DFT results

ωB97X-D3(BJ) predicts that the gas-phase ligand exchange Rh(EtCp)(CO)2 + Al(CH3)3 → Rh(CH3)(CO)2 + Al(EtCp)(CH3)2 has a reaction entropy change ΔS at 298 K and a pressure of 1 bar of 17.8 J/(mol K) and a zero-point vibrational energy contribution to the heat of reaction of -0.3 kJ mol⁻¹.

ωB97X-D3(BJ) (ωB97X-V for some structures) gives the gas-phase protolysis Ru(Me-amd)2(CO)2 + (CH3)3CNH2 → Ru((CH3)3CNH)(Me-amd)(CO)2 + HMe-amd (HMe-amd: N,N'-dimethylacetamidine, Me-amd: N,N'-dimethylacetamidinate) a reaction entropy change ΔS at 298 K and a pressure of 1 bar of 16.0 J/(mol K) and a zero-point vibrational energy contribution to the heat of reaction of -1.5 kJ mol⁻¹.